Simulation summary

The (0001) surface of Li5Sn2 (R-3m) (13.2 Å film) was studied in LDA (VWN) (remark: doubtful: it includes the strain energy of another functional's geometry), where its γ_surf equals 0.89 J m-2.

The (100) surface of rutile VO2 (P42/mnm) (9.1 Å film) was studied in PBEsol, where its γ_surf equals 0.70 J m-2.

The (010) surface plane of IrSiTa (Pnma) (3.8 Å slab) was studied in r2SCAN (remark: doubtful: it includes the strain energy of another functional's geometry), where its γ_surf equals 2.68 J m-2.

The (110) surface plane of Al2CoNi (P4/mmm) (4.0 Å slab) was studied in PET-OMat-S (machine-learned potential), where its γ_surf equals 1.85 J m-2.

Within PBE, the (010) surface plane of BiLi2S4Sc (C2/m) (9.5 Å slab) is found to have a γ_surf of 0.62 J m-2.

Within MACE-MPA-0+D3(BJ) (machine-learned potential), the (11-20) surface plane of CoO3Y (R-3c) (10.6 Å slab) is found to have a γ_surf of 1.22 J m-2.

The (11-20) surface plane of C2VZr (R-3m) (4.7 Å slab) was studied in r2SCAN, where its γ_surf equals 3.11 J m-2.

Within PBE+D3(BJ), the (010) surface plane of GeN2OSi (Cc) (8.4 Å slab) (remark: doubtful: it includes the strain energy of another functional's geometry) is found to have a γ_surf of 1.96 J m-2.